According to DFT-r2SCAN, FeNV3 (#63) has an intraband plasma frequency of 2.22 eV, a √⟨v_F²⟩ of 1.69 ×10⁵ m/s, a ρ_0 × λ of 18.3 ×10⁻¹⁶ Ω m², a minimum unscreened plasma frequency of 2.09 eV, a maximum plasma energy ħω_p of 2.29 eV and a product of resistivity and electron mean free path along the most favourable axis of 16.9 ×10⁻¹⁶ Ω m². At the DFT-r2SCAN level, Co2Hf2Pt (#127) shows an intraband plasma frequency of 3.70 eV, a √⟨v_F²⟩ of 3.61 ×10⁵ m/s, a ρ_0 × λ of 13.9 ×10⁻¹⁶ Ω m², a minimum unscreened plasma frequency of 3.68 eV, a maximum plasma energy ħω_p of 3.73 eV and a product of resistivity and electron mean free path along the most favourable axis of 13.3 ×10⁻¹⁶ Ω m².